First-principles data

When Hg substituting for Tl (9-fold site) in gadolinium thallium telluride GdTl9Te6 (I4/m, no. 87) (1 in 18) is calculated with DFT (PBEsol), the substitution energy is 0.64 eV.

We ran r2SCAN meta-GGA on a neutral Bi antisite on the Mg site (10-fold site) in Mg-Au-Bi compound Mg6AuBi2 (P-62m, no. 189) (27-atom cell, from the pure elements) and found that its formation energy is 1.48 eV.

We ran DFT (PBEsol) on the (11-20) surface of wurtzite MgS (P63mc) (10.1 Å film) and found that its ionization energy is 6.47 eV.

When the Ir-Au-Rh compound Ir27AuRh4 (Cmmm, no. 65) is calculated with DFT (PBEsol), the density of states within about 0.4 eV of the Fermi level is 0.985 states/eV per atom.